Simulation summary

| compound | system | theory | remark | infrared intensity per cell for polarization perpendicular to the surface [km/mol] |
|---|---|---|---|---|
| α-cristobalite SiO2(101) with 4.9 single silanols per nm² | band of the umbrella of CH3 bonded to Si (3 modes per cell) at the reacting site before the step O-SiMe3* + InMe3 → O-InMe2* + SiMe4 (earlier: SiMe3(NMe2) binds at O-H and loses NMe2 as HNMe2), 1.6 nm² cell | r2SCAN+rVV10 | not checked against measurements | 18 |